Computed values

Calculations on V_O–H complex near the a-La2O3/a-SiO2 interface (in the amorphous La2O3, 6.1 Å away from interface 1) with HISS (remark: one site in one model; shallow levels aren't counted; the passivant doesn't stay bonded at the defect; includes a wider rearrangement of the stack; its depth differs with its charge) yield a stable charge state at the a-La2O3 VBM of 3 e and a charge state of lowest formation energy at the conduction band minimum of amorphous La2O3 of 1 e.